## β-gallium(III) oxide, carbon dopant on an oxygen site (CO), on the O site with 3 Ga neighbours at a mean 1.91 Å, net spin 1 μB at charge +3 and 0 μB at charge +2, in a metastable form at charge +3
DD-r2SCAN results
remark: it has rearranged away from the named sites; one charge is never the lowest (negative U); the host also self-traps holes; such barriers missed their lab check, and real ones can be far lower
classical h⁺ capture barrier (CCD curve crossing, q<sub>initial</sub> = +2): 0.24 eV
Marcus activation energy for hole capture by the defect in charge state +2: 0.14 eV